DFT results

Compound & Space group & Case & expt. & Functional & Result \\
\hline
AlBAs$_2$ & P-4m2, No. 115 & - & - & r²SCAN & elastic constant C33 198.9 GPa; elastic constant C44 80.83 GPa; Poisson's ratio (Hill average) 0.217; Vickers hardness (empirical estimate) 10.32 GPa; longitudinal speed of sound in a polycrystal 6.634 km/s; transverse speed of sound in a polycrystal 3.989 km/s \\
TaO2 & Fm-3m & at 6 GPa & TaO2 (tetragonal, rutile-related) at ambient pressure: density 10.4 g/cm³ & PBEsol & lattice constant a 4.926 Å; density 11.83 g/cm³; mean distance to the nearest neighbour 2.133 Å \\
KTlAl$_2$F$_8$ & Cmmm, No. 65 & under biaxial strain of -1% in the (001) plane & - & HSE06@PBE & computed band gap 6.31 eV \\
LaPrZn$_6$Si$_4$ & P6/mmm, No. 191 & under biaxial strain of -1.2% in the (0001) plane & - & PBEsol & lattice constant a 5.394 Å; lattice constant c 8.130 Å; density 6.358 g/cm³; mean distance to the nearest neighbour 2.648 Å; shortest distance from Zn to its first shell of neighbours 2.550 Å; longest distance from Zn to its first shell of neighbours 2.697 Å \\